transition-state theory on optB88-vdW//r2SCAN+rVV10 run on bare (110) face of tungsten, reaction Ta(NMe2)5 → Ta(NMe2)4* + NMe2* (Ta(NMe2)5 = pentakis(dimethylamido)tantalum) at a full inhibitor layer of acetic acid (bound by AcOH → C2H3O2* + ½ H2; 7.4 per nm²), less one molecule per cell,, surface cell area 1.48 nm², p = 10 Pa (remark: not checked against measurements; from a constrained structure, not a true saddle; the inhibitors move aside, over an unknown barrier; with estimated vibrations) finished: Arrhenius activation energy of the surface reaction starting from the adsorbed state at 250 °C = 6.64 eV, log10(k/s⁻¹) from the adsorbed state at 250 °C = -54.4, log10 of the reaction probability at 250 °C = -67.4
ωB97M-V//ωB97X-D3(BJ) run on gaseous InCl3(NMe3), name: trichloro(trimethylamine)indium (remark: not checked against measurements) finished: vertical IE = 10.80 eV, adiabatic ionization potential (cation consists of loosely bound fragments) = 8.95 eV, adiabatic EA = 1.31 eV, vertical detachment energy (VDE) of the anion = 2.49 eV
TASK run on a Si vacancy near the interface of pseudomorphic Si0.75Ge0.25 on Si(001), 7.5 Å into the Si from interface 1, at a site bonded to 4 Si (remark: one site in one model; the same calculation in HSE06 missed its lab check) finished: 0/-1 CTL relative to the Si0.75Ge0.25 VBM = 0.37 eV, -1/-2 CTL relative to the Si0.75Ge0.25 VBM = 0.43 eV
RPBE//rev-vdW-DF2 run on CH3OH* dissociation into CH3* + OH* on ScSi(010) with a mixed Sc/Si termination (c < a < b) (remark: not checked against measurements; the program warned about an electronic state) finished: ΔE of reaction with adsorbates at infinite separation = -1.81 eV
r2SCAN run on α-quartz SiO2 (P3221), Ge on Si's site next to Ge on Si's site, charge 0, atom: O with 2 Ge at 1.74 Å, 1.7 Å from the defect finished: O Bader charge q (ground state) = -1.27 e, Bader charge difference Δq of O (defective minus pristine crystal) = 0.36 e
transition-state theory on rev-vdW-DF2//r2SCAN+rVV10 run on bare Ru(0001), reaction Hf(OtBu)4 → C16H35HfO4* + H* (by C-H scission; Hf(OtBu)4 = tetrakis(tert-butoxo)hafnium) at a full inhibitor layer of (dimethylamino)trimethylsilane (bound by SiMe3(NMe2) → SiC5H14N* + ½ H2; 1.9 per nm²), 1.57 nm² cell, gas at 10 Pa (remark: not checked against measurements; an unconfirmed saddle; assumes that the H is carried off; the inhibitors move aside, over an unknown barrier; with estimated vibrations) finished: log10(net TOF / s⁻¹) at 150 °C, without competing reactions = -12.5, log10(net TOF / s⁻¹) at 250 °C, without competing reactions = -11.2, log10(net TOF / s⁻¹) at 350 °C, without competing reactions = -10.3
rev-vdW-DF2 run on CH2CHCHC on Al-terminated θ-CuAl2(001) (remark: this method missed its lab check) finished: ΔE_form (ref. CH4(g) and H2(g)) = 3.95 eV
r2SCAN run on amorphous In-Ga-Zn-O (In:Ga:Zn = 2:3:1), O atom (neighbours Ga at 1.81 Å (which has 4 O), Ga at 1.87 Å (3 O), In at 2.24 Å (5 O); 2.45 Å from the defect) at an O vacancy holding one H (charge +1; as H on metal; the missing O was bonded to 2 In and 1 Ga; nearest metals Ga at 1.7 Å, In at 2.1 Å, In at 3.3 Å, In at 3.5 Å and Ga at 3.6 Å) (remark: such values missed their lab check; a learned potential made the glass) finished: NQCC C_Q for ¹⁷O = 5.59 MHz, quadrupolar asymmetry parameter ηQ = 0.36
r2SCAN on r2SCAN+rVV10 geometries run on Mo(110) surface with a 1/2 ML (2×1) oxygen overlayer in threefold sites, C atom (bonded to H, O and 2 C) of intact adsorbed iPrOH, adsorption density 0.89 nm⁻² finished: ground-state q_Bader(C) = 0.40 e, Bader charge on core-ionised C, counting the hole's positive charge = -0.67 e, core-hole-induced increase in the adsorbate's Bader electron count (overestimates CT) = 0.39
RPBE//r2SCAN+rVV10 run on Si(100)-(2×1):H with one H per dimer atom, etch step (*Si)2(*SiH)SiH + HCl(g) → (*Si)(*SiH)SiHCl + *SiH (HCl breaking the Si-Si back bond; biaxially strained by +2%), 1.23 nm² surface cell (remark: r2SCAN+rVV10 missed its lab check on barriers) finished: activation energy from the adsorbed state = 1.49 eV, TS energy relative to isolated reactants = 1.64 eV, reverse barrier = 1.51 eV, effective activation energy Ea,eff (greatest rise from any state to any later state) = 1.64 eV
ωB97X-D3(BJ) run on gaseous SnOF⁻, singlet, anion of: fluorooxotin finished: zero-point vibrational energy (ZPVE) = 0.090 eV
CCSD(T)//ωB97X-D3(BJ) run on gas-phase electron-impact dissociative ionization PH2(NCO) + e⁻ → NCO⁺ + PH2 + 2e⁻ (remark: not checked against measurements) finished: thermodynamic threshold (T = 0 K) = 15.21 eV